| Compound | Symmetry | System | Method | Remark | Result |
|---|---|---|---|---|---|
| HfTi2SiO8(010) surface | No. 44 | slab thickness = 9.7 Å | HSE06 | - | surface energy σ 0.93 J/m^2 |
| Sc3Ir2Co(010) surface | No. 65 | slab thickness = 13.4 Å | r2SCAN | - | near-Fermi-level density of states (DOS, window half-width ≈ 0.2 eV) 0.546 states/eV per atom; electron spin polarization in an energy window around EF -16.25 %; largest local spin magnetic moment μ_spin 1.551 Bohr magnetons |
| RhTeBr | No. 156 | Pd-for-Rh substitution (Pd_Rh), 1 out of 9 | r2SCAN+rVV10 | - | ΔE_sub 0.64 eV |
| Rh2Ga5 | No. 2 | neutral B interstitial (B_i), simulation box of 28 atoms | r2SCAN | - | near-Fermi-level density of states (DOS, window half-width ≈ 0.4 eV) 0.249 states/eV per atom |
| dihafnium nitride (Hf2N) | No. 58 | - | HISS+SOC | - | near-Fermi-level density of states (DOS, window half-width ≈ 0.2 eV) 0.307 states/eV per atom |
| Cu3Si | P63/mmc | - | PBEsol+D3(BJ)-ATM | - | volume per atom 11.2 Å3/atom |
| Ca2Zn4Ga3Si | P-4m2 | Al substituting for Zn (site 3 of 3), 1 in 12 | r2SCAN | - | ΔE_sub 0.11 eV |
| La2AsTe | No. 166 | Pb-for-As substitution (Pb_As), 14.3% Pb substitution | r2SCAN+SOC | - | near-Fermi-level density of states (DOS, window half-width ≈ 0.4 eV) 0.405 states/eV per atom |
| Pt3Ni2Al | Cmmm | (010) surface, 17.4 Å film | r2SCAN | doubtful | work function 5.05 eV |
| Ir3InAl2 | P4/mmm | neutral N interstitial, 24-atom cell | HSE06 | - | near-Fermi-level density of states (DOS, window half-width ≈ 0.4 eV) 0.204 states/eV per atom |
| TiMo3Ge7Si | No. 6 | neutral Ge vacancy (V_Ge) (next to 2 Ge, 2 Mo and 2 Ti), pure-element reservoirs, 24-atom supercell | LDA | - | formation enthalpy 2.87 eV |
| Ag4CdGe2S7 | No. 9 | Ga-for-Ge substitution (Ga_Ge) (site 1 of 2), 1 out of 4 | LDA | doubtful: it includes the strain energy of another functional's geometry | ΔE_sub -0.28 eV |
| Ag5Al2(110) surface | No. 139 | slab thickness = 8.7 Å | r2SCAN | - | nearest-neighbor distance averaged over all atoms 2.717 Å; distance between the top and bottom atomic planes of the slab 6.497 Å; shortest interatomic contact 2.678 Å |
| MoPt2-type WPt2 | - | Sn-for-Pt substitution (Sn_Pt), 1 out of 18 | r2SCAN-L | doubtful: it includes the strain energy of another functional's geometry | ΔE_sub 1.83 eV |
| Sr2B2S5 | No. 1 | K-for-Sr substitution (K_Sr) (8-fold site), 1 out of 8 | r2SCAN | - | cell spin magnetic moment 1 Bohr magnetons; largest local spin magnetic moment μ_spin 0.215 Bohr magnetons |
| TiCo3Ni5 | Imm2 | - | SevenNet-0 (machine-learned potential) | - | volume per atom 11.1 Å3/atom |
| Zn3STe2 | No. 21 | neutral interstitial Zn (Zn_i), simulation box of 24 atoms | r2SCAN | - | calculated largest energy gap near the Fermi level 0.581 eV; calculated energy separation between the highest filled and lowest empty states 0.581 eV |
| TaVN | No. 156 | Bi-for-Ta substitution (Bi_Ta), 1 out of 9 | r2SCAN+SOC | - | ΔE_sub 4.63 eV |
| TaNb2O6 | No. 136 | - | SG4 | - | near-Fermi-level density of states (DOS, window half-width ≈ 0.4 eV) 0.324 states/eV per atom |
| ScZn2 | No. 194 | neutral Sc vacancy (V_Sc), 36-atom cell, Zn-rich growth conditions | LDA | doubtful: it includes the strain energy of another functional's geometry | formation enthalpy 1.38 eV |
| Ga3Al3P4As2 | No. 115 | neutral Cu interstitial (Cu_i), simulation box of 24 atoms | LDA | - | calculated largest energy gap near the Fermi level 0.495 eV; calculated energy separation between the highest filled and lowest empty states 0.000 eV |
| Pb7S2Te5 | No. 2 | Al-for-Pb substitution (Al_Pb) (next to 6 Te), 1 out of 14 | PET-OMAD-S (machine-learned potential) | - | ΔE_sub 0.30 eV |
| HgZn4S2Te3 | No. 8 | neutral antisite Hg on the Zn sublattice (Hg_Zn) (site 2 of 4), pure-element reservoirs, 30-atom supercell | PET-MAD-S 1.6+D3(BJ) (machine-learned potential) | - | formation enthalpy 1.11 eV |
| CaMgGe | No. 129 | Sb-for-Ge substitution (Sb_Ge), 1 out of 8 | r2SCAN+D3(BJ) | doubtful: the moment doesn't fit the electron count, so bands are partly filled on this k-mesh | cell spin magnetic moment 0.811 Bohr magnetons; largest local spin magnetic moment μ_spin 0.041 Bohr magnetons |
| Ta10W(001) surface | No. 12 | slab thickness = 6.2 Å | r2SCAN | - | near-Fermi-level density of states (DOS, window half-width ≈ 0.2 eV) 1.082 states/eV per atom |
| β-lanthanum disulfide(100) surface | - | slab thickness = 12.1 Å | HISS | - | calculated minimum direct band gap 2.170 eV |
| double perovskite NaLa2IrO6 | - | - | HISS | - | calculated largest energy gap near the Fermi level 2.397 eV; largest local spin magnetic moment μ_spin 1.128 Bohr magnetons |
| Hf5GaSb3 | No. 193 | Ge-for-Ga substitution (Ge_Ga), 1 out of 4 | BLYP | - | near-Fermi-level density of states (DOS, window half-width ≈ 0.4 eV) 0.422 states/eV per atom |
| bismuth orthosilicate (Bi4Si3O12) | No. 220 | Cr-for-Si substitution (Cr_Si), 1 out of 6 | r2SCAN | doubtful: two programs disagree under PBEsol | ΔE_sub 3.60 eV |
| Ta3MoC2 | No. 156 | neutral Ta vacancy (V_Ta) (site 2 of 3), pure-element reservoirs, 24-atom supercell | PBEsol | - | formation enthalpy 5.05 eV |
| FeAl3 | P42/mnm | - | HSE06 | - | median ħω of optical transitions 3.618 eV |
| Au3Ag2(110) surface | No. 83 | slab thickness = 9.0 Å | PBEsol | - | surface energy σ 1.29 J/m^2 |